DFT results

According to r²SCAN+rVV10, the reaction Cl* + Si2H6 → H* + SiH2(SiH3)Cl on dimerized Si(100)-(2×1) surface saturated with one Cl atom per dimer atom (1.18 nm² of surface per supercell) has a length of the new H-Si bond in the product of 1.49 Å.